O interstitial defect in amorphous InGaZnO4, site with a peroxide configuration at q = 0, one O bonded to two In (2.16, 2.40 Å), the other to Ga (1.86 Å) and In (2.24 Å) by HSE06 hybrid DFT (remark: a learned potential made the glass; not checked against measurements, and a related check on crystals missed; a single hole may be bound too weakly; one site in one model) -> transition level ε(0/-1) measured down from the CBM 0.96 eV, transition level ε(-1/-2) measured down from the CBM 1.58 eV, transition level ε(0/-1) measured from the VBM 1.42 eV, transition level ε(-1/-2) measured from the VBM 0.80 eV
the reaction CH2CHO* → CH2CH* + O* on Mo(110) by harmonic transition-state theory on r²SCAN+rVV10//rev-vdW-DF2 (remark: the same calculation in rev-vdW-DF2 missed its lab check on barriers) -> log10 k_f(200 °C) in s⁻¹ 7.8, log10 k_f(300 °C) in s⁻¹ 8.8, log10 k_f(400 °C) in s⁻¹ 9.4, log10 of the backward rate constant in site⁻¹ s⁻¹ at 300 °C and unit coverages -7.6